Calculations on a monoclinic Ga$_2$S$_2$Te(010) slab (#9) (6.9 Å thick) with LDA yield an EA of 4.57 eV.
Calculations on a monoclinic LiSe$_2$TlZn(010) slab (#12) (4.1 Å thick) with r2SCAN yield an EA of 2.43 eV.